Computed values

When the (110) surface of Mn4PtAl2B4O12 [I-42m] is calculated with r2SCAN+U, the ionization potential is 4.58 eV.
We ran r2SCAN+rVV10 on the CdAlSbSe (010) surface [Cc, no. 9] and found that its ionization potential is 5.33 eV.